Simulation summary

1. ZnSn5 (space group Cmmm): PET-OMat-S (machine-learned potential) (remark: doubtful: it relaxed to a cell whose proportions differ from the given one's by over 8%) formation enthalpy 0.07 eV per atom
2. CsRbAgSb (space group Ama2, #40): PET-OMAD-S (machine-learned potential) formation enthalpy -0.36 eV per atom
3. V3S4Se2 (space group P3m1, #156): SOGGA11 (remark: doubtful: it includes the strain energy of another functional's geometry) formation enthalpy -0.75 eV per atom
4. ordered CsLiSe0.5Te0.5 (space group P4mm, #99): hybrid DFT (HSE06) (remark: doubtful: it includes the strain energy of another functional's geometry) formation enthalpy -1.23 eV per atom